DFT results

1. LiTlI2 (Cmcm): r²SCAN calculated smallest direct gap 3.467 eV
2. TiSb2O6F2 (P-3): HSE06+D3 calculated smallest direct gap 4.636 eV